* Al4CoIr2 (R-3m), neutral Ir antisite on the Al site (IrAl) (13-fold site), pure-element reservoirs, 28-atom supercell: r2SCAN defect formation energy 2.46 eV
* RuNi3Si8 (Fmmm), neutral Ni interstitial, 24-atom cell, from the pure elements: optB88-vdW (remark: doubtful: it includes the strain energy of another functional's geometry) defect formation energy 0.55 eV
* P4Ru6Zr (P-6m2), neutral P antisite on the Ru site (PRu) (4-fold site), pure-element reservoirs, 33-atom supercell: r2SCAN defect formation energy 3.10 eV
* Zr6NbC7 (R-3m), neutral Zr vacancy (site 2 of 3), 42-atom cell, from the pure elements: r2SCAN (remark: doubtful: the cell's symmetry or starting geometry may have kept it from a lower structure) defect formation energy 8.31 eV
* Ag6As2Sr (P4/mmm), neutral Sr monovacancy (VSr), pure-element reservoirs, 36-atom supercell: PBEsol (remark: doubtful) defect formation energy 3.64 eV
* GeLa2Zn (Fm-3m), neutral La monovacancy (VLa), pure-element reservoirs, 32-atom supercell: r2SCAN+D3(BJ) defect formation energy 1.85 eV
* K3AuSe2 (R-3c), neutral Au vacancy, 24-atom cell, from the pure elements: r2SCAN+D4 (remark: doubtful: it includes the strain energy of another functional's geometry) defect formation energy 1.75 eV
* half-Heusler HoPtSb, neutral Sb monovacancy (VSb), pure-element reservoirs, 24-atom supercell: HSE06 (remark: doubtful: it includes the strain energy of another functional's geometry) defect formation energy -7.75 eV
* C4SiTaTi6 (P-6m2), neutral Ta monovacancy (VTa), pure-element reservoirs, 48-atom supercell: PBEsol defect formation energy 2.43 eV
* C6Ti5Zr (P-3m1), neutral C monovacancy (VC) (site 2 of 3), pure-element reservoirs, 48-atom supercell: PBEsol defect formation energy 1.00 eV
* InGa6AsSb6 (P1), neutral As interstitial, 42-atom cell, from the pure elements: r2SCAN defect formation energy 2.04 eV
* NaO2Rb5Te (P4/mmm), neutral Rb monovacancy (VRb) (14-fold site), pure-element reservoirs, 36-atom supercell: N12 (remark: doubtful: it includes the strain energy of another functional's geometry) defect formation energy 1.55 eV
* As2GeRb2 (Ibam), neutral Rb monovacancy (VRb), pure-element reservoirs, 30-atom supercell: AM05 (remark: doubtful: it includes the strain energy of another functional's geometry) defect formation energy 1.69 eV
* Hf3S2SeTe3 (P31m), neutral Te monovacancy (VTe), pure-element reservoirs, 27-atom supercell: r2SCAN+rVV10 defect formation energy 3.02 eV
* Al4CoFe2 (I4/mmm), neutral Al interstitial (Al_i), pure-element reservoirs, 28-atom supercell: r2SCAN defect formation energy -1.26 eV
* IrLi2Na2O4 (C2/m), neutral O monovacancy (VO) (4-fold site), pure-element reservoirs, 27-atom supercell: r2SCAN defect formation energy 4.30 eV
* As2K3Na2Rb (P3m1), neutral Na antisite on the K site (NaK) (next to 4 As, 4 K and 3 Na), pure-element reservoirs, 32-atom supercell: r2SCAN defect formation energy 0.11 eV
* InGa2Te4 (I-4), neutral Te vacancy, 35-atom cell, from the pure elements: PET-OMAD-S (machine-learned potential) defect formation energy -0.65 eV
* CuNiSi2Y (I-4m2), neutral Cu antisite on the Ni site (CuNi), pure-element reservoirs, 25-atom supercell: LDA (remark: doubtful: it includes the strain energy of another functional's geometry) defect formation energy 0.54 eV
* GeSi5Sn4 (I-4m2), neutral Sn monovacancy (VSn) (site 2 of 2), pure-element reservoirs, 30-atom supercell: LDA (remark: doubtful: it includes the strain energy of another functional's geometry) defect formation energy 2.21 eV
* AlTi2Zn (P4/mmm), neutral Ti antisite on the Al site (TiAl), pure-element reservoirs, 32-atom supercell: HSE06 (remark: doubtful: it includes the strain energy of another functional's geometry) defect formation energy 1.15 eV
* Bi2NiO6Pt (R3), neutral H interstitial (H_i), pure-element reservoirs, 30-atom supercell: PBEsol defect formation energy 0.27 eV
* Ba4PdZn3 (Pmm2), neutral Pd monovacancy (VPd), pure-element reservoirs, 32-atom supercell: PET-OMat-S (machine-learned potential) defect formation energy 1.44 eV
* AlN6W5 (P3m1), neutral W antisite on the Al site (WAl), pure-element reservoirs, 48-atom supercell: PET-MAD-S 1.6 (machine-learned potential) defect formation energy 3.22 eV